First-principles data

1. Ir₃B₂ (#43), dilute solid solution of silicon: DFT-r2SCAN enthalpy of solution of Si -0.41 eV, enthalpy of dissolution per Si atom at saturation 1.29 eV, Si impurity relaxation volume Ω_rel 7.6 Å³
2. IrLu₂ (#62): r2SCAN+rVV10 calculated band gap 0.0 eV
3. In₃ScO₆ (#206): DD-RSH-CAM with spin-orbit coupling calculated minimum direct energy gap less the fundamental gap with the dielectric-dependent range-separated hybrid DD-RSH-CAM 0.12 eV
4. NaYO2 (R-3m): DFT-r2SCAN K_0 90 GPa
5. In₄NiCa (010) (#63), spin-unpolarized: r2SCAN+rVV10 work function 4.1 eV
6. orthorhombic PdSi, dilute solid solution of technetium: DFT-r2SCAN ΔH_sol(Tc on Pd site) -1.13 eV, Pd-site substitutional solution enthalpy of Tc at solute saturation 0.43 eV, Tc_Pd defect relaxation volume ΔV_rel -1.5 Å³, solute–vacancy binding energy of Tc substituting for Pd -0.60 eV
7. PtNiGe₂ (011) (#11): DFT-r2SCAN (remark: on (011), O next to Ge, H to Pt) E_a(H₂O* dissociation, r2SCAN) 0.56 eV, energy barrier for dissociating gaseous H₂O on the surface (r²SCAN) 0.30 eV, TS energy for H₂O bond scission calculated with the r2SCAN meta-GGA 0.296 eV
8. hcp Ag (P63/mmc): DFT-r2SCAN formation energy per atom 0.0 eV/atom